When a Cr2Mn(10-11) slab [#164] (9.9 Å thick film) is calculated with vdW-DF3-opt1, the electronic density of states near the Fermi level (within about 0.2 eV) is 1.335 states/eV per atom.
We ran mBEEF on a ScPdAg(100) slab [#107] (8.5 Å thick film) (remark: doubtful: it includes the strain energy of another functional's geometry) and found that its E_surf is 1.43 J/m2.
We ran hybrid DFT (HSE06) on a Pb3SSeTe(100) slab [#12] (13.0 Å thick film) and found that its calculated direct gap Eg,dir is 1.246 eV.
When a PdSnSe2(11-20) slab [#166] (5.9 Å thick film) is calculated with hybrid DFT (HSE06), the work function is 4.72 eV.
When a Sn-on-P substitution in MgZnSi2P4 [#82] (site fraction 1/16) is calculated with DFT (LDA) (remark: doubtful: it includes the strain energy of another functional's geometry), the substitution energy is 2.23 eV.
We ran rev-vdW-DF2 on a two-dimensional (2D) nanosheet of AlIn2Se3 [#1] (1L) and found that its electron affinity is 4.33 eV.
When a Cl-on-S substitution (site 1 of 3) in Sr2Hf3S8 [#12] (site fraction 1/16) is calculated with hybrid DFT (HSE06), the substitution energy is 0.73 eV.
We ran r2SCAN+D3(BJ)-ATM+SOC on YAuSi [#194] and found that its electronic density of states near the Fermi level (within about 0.4 eV) is 0.391 states/eV per atom.
When BaAsF [C2/m] is calculated with hybrid DFT (HSE06), the calculated band gap is 0.00 eV.
When Sr3Au2SnPb3 [Cm] is calculated with DFT-PBEsol, the longitudinal acoustic velocity (polycrystalline average) is 2.760 km s⁻¹, the polycrystalline transverse sound velocity is 1.454 km s⁻¹ and the θD from the mean sound velocity is 157.1 K.
When a S-on-N substitution (next to 2 Hf, 2 Ta and 2 Zr) in HfZr3Ta2N6 [#8] (site fraction 1/18) is calculated with DFT (r2SCAN) (remark: doubtful), the substitution energy is 2.73 eV.
We ran r2SCAN+rVV10 on the neutral S self-interstitial in Mo2STe3 [#187] (48-site supercell) and found that its calculated occupied-unoccupied gap is 0.000 eV.
When LaFeIn5 [#123] is calculated with DFT-PBEsol (remark: not the ground state), the a-axis length is 4.617 angstrom and the unit-cell parameter c is 7.579 angstrom.
We ran hybrid DFT (HSE06) on a Cd-on-Au substitution in YAu2 [#139] (site fraction 1/18) and found that its electronic density of states near the Fermi level (within about 0.4 eV) is 0.297 states/eV per atom.
We ran DFT-PBEsol on the (11-20) surface of Ga4AlN2P3 [R3m] (5.4 Å film) and found that its electron affinity is 4.58 eV.
When Ni6ZnSn [#187] is calculated with DFT (r2SCAN), the electronic density of states near the Fermi level (within about 0.4 eV) is 0.830 states/eV per atom, the electron spin polarization in an energy window around EF is -42.70 % and the maximum local spin moment is 0.313 μ_B.
We ran DFT-PBEsol on Br substituting for S (site 1 of 2) in a sheet of ZrTiSnS6 (1 in 24) and found that its work function is 5.74 eV.
We ran DFT (r2SCAN) on a SrAg2GeSi(100) slab [#107] (8.7 Å thick film) and found that its calculated band gap is 0.00 eV.
When a WCoGe(10-10) slab [#189] (20.7 Å thick film) is calculated with HSE12s, the work function is 4.48 eV.
We ran hybrid DFT (HSE06) on a neutral Te-site vacancy in Zr2N2Te [#164] (30-atom cell, μi = μi(pure element)) (remark: doubtful: it includes the strain energy of another functional's geometry) and found that its formation enthalpy is 2.33 eV.
We ran HISS+SOC on a BiIn3S6(010) slab [#11] (5.8 Å thick film) and found that its VBM depth below vacuum is 6.44 eV.
We ran DFT-PBEsol on a Mn-on-Cu substitution in BaMgCu2 [#194] (site fraction 1/16) (remark: doubtful) and found that its net spin magnetic moment per cell is 3.772 μ_B.
When Mn3Fe6Si2Ge [#71] is calculated with DFT-PBEsol, the Ge–neighbour distance averaged over the 8 closest atoms is 2.435 angstrom.
When Cu2CdSiS2Te2 [Fmm2] is calculated with M08-SO, the calculated band gap is 3.09 eV.
When a (11-20) thin film of Ni2Ga2Al (about 8 Å thick, orientation given in the ordered crystal's axes, with indium in place of the outermost aluminum) is calculated with DFT-PBEsol, the electronic density of states near the Fermi level (within about 0.2 eV) is 0.437 states/eV per atom.
When a Pb-on-Si substitution (site 8 of 10) in SnGeSi10 [#25] (site fraction 1/20) is calculated with DFT (LDA) (remark: doubtful: it includes the strain energy of another functional's geometry), the substitution energy is 0.92 eV.
We ran DFT-PBEsol on a FeIrPt6(100) slab [#139] (5.8 Å thick film) and found that its E_surf is 2.50 J/m2.
When a VPd3(111) slab [#221] (11.1 Å thick film) is calculated with BEEF-vdW (remark: doubtful: it includes the strain energy of another functional's geometry), the E_surf is 1.51 J/m2.
We ran hybrid DFT (HSE06) on the (100) surface of Ga4NAs2Sb [I-42m] (8.3 Å film) and found that its calculated band gap is 0.00 eV.
We ran r2SCAN+SOC on a Hf-on-Sc substitution (12-fold site) in Sc5Pd2Au [#140] (site fraction 1/20) (remark: doubtful: it includes the strain energy of another functional's geometry) and found that its substitution energy is 0.57 eV.
We ran DFT (r2SCAN) on a Ga-on-Sn substitution in Ba3Rh4Sn4 [#121] (site fraction 1/12) and found that its electronic density of states near the Fermi level (within about 0.4 eV) is 0.548 states/eV per atom.
We ran DFT (r2SCAN) on a NiBi4(100) slab [#125] (6.5 Å thick film) and found that its work function is 3.94 eV.